DFT results

r²SCAN run on Mg₃CdSe₄ in Cm finished: K0 = 51 GPa